{"compound": "Eu2MoO8V", "space_group": "I-4, #82", "method": "r2SCAN", "net magnetization [T]": 0.96, "degree of spin polarisation at the Fermi energy [%]": 100}
{"compound": "Cl3CrIn", "space_group": "Pm-3m, #221", "method": "r2SCAN+U", "net magnetization [T]": 0.38, "degree of spin polarisation at the Fermi energy [%]": 100}
{"compound": "Y5CoRh4", "space_group": "P4/mmm", "method": "r2SCAN", "net magnetization [T]": 0.036, "degree of spin polarisation at the Fermi energy [%]": 21}
{"compound": "Pd4Pt5Rh2", "space_group": "C2/m, #12", "method": "r2SCAN", "net magnetization [T]": 0.43, "degree of spin polarisation at the Fermi energy [%]": -11}
{"compound": "RbTl2WF6", "space_group": "C2/m", "method": "r2SCAN+U", "net magnetization [T]": 0.18}
{"compound": "La2Al2Ge", "space_group": "Cmcm", "method": "r2SCAN", "net magnetization [T]": 0.049, "degree of spin polarisation at the Fermi energy [%]": 16}
{"compound": "Fe3V5", "space_group": "P4/mmm, #123", "method": "r2SCAN", "net magnetization [T]": 0.10, "degree of spin polarisation at the Fermi energy [%]": 2}
{"compound": "FeNi8Pt2", "space_group": "C2/m, #12", "method": "r2SCAN", "net magnetization [T]": 0.88, "degree of spin polarisation at the Fermi energy [%]": -65}
{"compound": "FeGe2Zr6", "space_group": "P-62m, #189", "method": "r2SCAN", "net magnetization [T]": 0.19, "degree of spin polarisation at the Fermi energy [%]": -9}
{"compound": "Cl6Li2SrV", "space_group": "R3, #146", "method": "r2SCAN+U", "net magnetization [T]": 0.15}
{"compound": "Br3I4TeV3", "space_group": "P1, #1", "method": "r2SCAN+U+rVV10", "net magnetization [T]": 0.21}
{"compound": "CoFe7", "space_group": "C2/m, #12", "method": "r2SCAN", "net magnetization [T]": 2.55, "degree of spin polarisation at the Fermi energy [%]": -60}
{"compound": "Fe4Mn", "space_group": "I4/m, #87", "method": "r2SCAN", "net magnetization [T]": 2.69, "degree of spin polarisation at the Fermi energy [%]": -63}
{"compound": "Np2Rb2S5", "space_group": "Cmce, #64", "method": "r2SCAN+rVV10", "net magnetization [T]": 0.30, "degree of spin polarisation at the Fermi energy [%]": 100}
{"compound": "Ca6NiSr2", "space_group": "Fm-3m, #225", "method": "r2SCAN", "net magnetization [T]": 0.037, "degree of spin polarisation at the Fermi energy [%]": -2}
{"compound": "Cs9Fe2O8", "space_group": "C2/c, #15", "method": "r2SCAN+U", "net magnetization [T]": 0.22, "degree of spin polarisation at the Fermi energy [%]": 100}